Calculated properties

Q: What does DFT-PBEsol give for Cs2TlCl3 (Immm) (-1.5% biaxial strain in the (001) plane)?
A: The lowest ω_opt(Γ) (< 0 if imaginary) is -39.97 cm⁻¹.